Compound  Symmetry  System  Method  Remark  Result
OsSi  Pm-3m  freestanding 0.76 nm thick membrane with (111) surface orientation, made, 9 atomic layers, symmetric Si termination  RPBE on rescaled r²SCAN geometries  not checked against measurements  excess energy over the bulk crystal (0 K, surplus atoms referred to diamond Si) 0.276 eV/atom; excess energy per nominal surface area (0 K, surplus atoms referred to diamond Si) 1.30 J/m²
Ti  P63/mmc  freestanding 0.46 nm thick membrane with (0001) surface orientation, made, number of atomic layers N = 2  RPBE on rescaled r²SCAN geometries  not checked against measurements  excess energy over the bulk crystal (0 K) 0.791 eV/atom; excess energy per nominal surface area (0 K) 1.66 J/m²